Simulation summary

Formula  Space group  Case  Functional  Remark  Result
Co₃Cu₄  I4mm  -  PET-OMat-S (machine-learned potential)  -  E_f 0.10 eV per atom
SbSeCl  P63mc  -  HSE06+D3  -  calculated band gap 1.57 eV
MgTbNi (001)  Cmcm  3.9 Å film  SevenNet-0 (machine-learned potential)  -  surface energy σ 0.90 J/m2
MgZn3O4  Pmmm  -  SevenNet-0 (machine-learned potential)  -  compression modulus 171 GPa
CrMoAs₂ (010)  Pmc2₁  18.7 Å film  r²SCAN+rVV10  -  surface energy σ 2.63 J/m2
AgBi2SbTe4  I4/mmm  -  OFR2  -  DOS near E_F (about ±0.4 eV) 0.485 states/eV per atom
Sr2MnCu3As4  P-4m2  -  HSE12s  not the ground state  DOS near E_F (about ±0.4 eV) 0.122 states/eV per atom; near-E_F spin polarization 20.00 %; largest local magnetic moment (spin contribution) 4.575 μB
CaCu₄Zn₂ (101)  I4/mmm  7.8 Å film  DFT-r2SCAN  -  DOS near E_F (about ±0.2 eV) 0.406 states/eV per atom
cubic BaSi₂  -  Te substitutional on Si (Te_Si), 1 in 16  AM05  -  energy of substitution 0.03 eV
WCrMn4  F-43m  Fe substituting for W, 1 in 4  DFT-PBEsol  -  DOS near E_F (about ±0.4 eV) 1.240 states/eV per atom; near-E_F spin polarization 2.34 %; total spin moment per cell 0.197 μB; largest local magnetic moment (spin contribution) 0.947 μB
Sr₃AuIn₃Ge₂ (101̄0)  P6̄2m  13.0 Å film  DFT-r2SCAN  -  surface energy σ 0.77 J/m2
HoCuAs2  P4/nmm  -  DFT-r2SCAN  -  DOS near E_F (about ±0.2 eV) 0.302 states/eV per atom; near-E_F spin polarization -25.47 %; largest local magnetic moment (spin contribution) 3.832 μB
Au₃Cu  Pmmn  Ni substitutional on Au (Ni_Au) (site 2 of 2), 1 in 24  DFT-PBEsol  -  energy of substitution 0.29 eV
RhIr₂Te₆ (100)  C2/m  10.0 Å film  PET-OMat-S (machine-learned potential)  -  surface energy σ 0.51 J/m2
Mn₂Co₃Si  Cmmm  -  DFT-PBEsol  -  net spin moment 1.50 Bohr magnetons per atom
Hf₄Co₇Ge₆  Im3̄m  Ir substitutional on Co (Ir_Co) (6-fold site), 1 in 14  mBEEF  doubtful: it includes the strain energy of another functional's geometry  energy of substitution -0.97 eV